GGA-PBE predicts that In substituting for Pb in PbB2GeO6 (R-3) (1 in 4) has a total spin moment m_s of the cell of 0.998 μ_B and a largest atomic spin magnetic moment of 0.435 μ_B.
HSE06@PBE gives a MgSiO3 ilmenite(0001) slab (thickness t = 18.3 Å) a conduction band minimum below the vacuum level of 0.9 eV.
GGA-PBE predicts that a hexagonal GeTe(10-10) slab (P63/mmc) (thickness t = 18.4 Å) has an electron work function of 4.3 eV. In experiments on GeTe (R3m), the work function is 4.8 eV (2e+20 carriers per cm³, p-type, from Al-Al2O3-GeTe junction, tunnelling).
Stillinger-Weber (force field) predicts that rhombohedral ZnHg4Se5 (R3m) (remark: without LO-TO splitting) has a top zone-centre optical mode of 310 1/cm.
GGA-PBEsol gives Se substituting for F in CaF2 (Fm-3m) (1 in 16) a total spin moment m_s of the cell of 1 μ_B and a largest atomic spin magnetic moment of 0.482 μ_B.
PET-OMat-S (machine-learned potential) predicts that a neutral Ta antisite on the Nb site (Ta(Nb)) in trigonal NbTaC2 (P3m1) (36-atom supercell, referenced to the pure elements) has a defect formation energy of -0.2 eV.
r²SCAN predicts that a trigonal AlWN2(11-20) slab (P3m1) (thickness t = 8.9 Å) has a D(E) averaged from about 0.2 eV below to about 0.2 eV above E_F of 0.252 states/eV per atom.
GGA-PBEsol predicts that a neutral Hf antisite on the Sn site (Hf(Sn)) in orthorhombic SnHfO4 (Cmmm) (supercell of 24 atoms) has a calculated largest eigenvalue gap in the neighborhood of the Fermi level of 2.503 eV and a calculated energy gap between occupied and unoccupied states of 2.503 eV.